When K1 Pa1 Pd1 Se3 (Cmcm) is calculated with r2SCAN+rVV10, the cell volume per atom is 26 Å3/atom.

When F8 Na2 Ni3 (C2/m) is calculated with r2SCAN+U, the cell volume per atom is 13 Å3/atom.

We ran r2SCAN meta-GGA on P1 Pt1 Sr1 (P-6m2) and found that its cell volume per atom is 22 Å3/atom.

We ran r2SCAN meta-GGA on Nb3 Ta7 (P2_1/m) and found that its cell volume per atom is 18 Å3/atom.

When C2 Hf1 In2 V3 (P3m1) is calculated with r2SCAN meta-GGA, the cell volume per atom is 14 Å3/atom.

We ran r2SCAN+U on NiCr3(SO4)6 (R3) and found that its cell volume per atom is 12 Å3/atom.

We ran r2SCAN+rVV10 on scandium thiophosphate (P-1) and found that its cell volume per atom is 22 Å3/atom.

When Mn1 Pd8 Te2 (C2/m) is calculated with r2SCAN meta-GGA, the cell volume per atom is 17 Å3/atom.

We ran r2SCAN meta-GGA on In6 Pt1 Sr2 (P-3m1) and found that its cell volume per atom is 26 Å3/atom.

We ran r2SCAN+rVV10 on Ac1 Br6 K2 Na1 (P2_1/c) and found that its cell volume per atom is 35 Å3/atom.

When Al3 Mn1 Pd2 Ti3 (P-62m) is calculated with r2SCAN meta-GGA, the cell volume per atom is 15 Å3/atom.

We ran r2SCAN meta-GGA on Ta5Mo4Au (P4/mmm) and found that its cell volume per atom is 17 Å3/atom.

We ran r2SCAN meta-GGA on Ce1 F2 La1 Se2 (P4mm) and found that its cell volume per atom is 20 Å3/atom.

We ran r2SCAN meta-GGA on Mg1 Sn9 Y2 (P4/mmm) and found that its cell volume per atom is 26 Å3/atom.

When Au2 Cr1 Pd5 (I4/mmm) is calculated with r2SCAN meta-GGA, the cell volume per atom is 16 Å3/atom.

We ran r2SCAN meta-GGA on Li2 Pa1 Pb3 S6 (C2/m) and found that its cell volume per atom is 24 Å3/atom.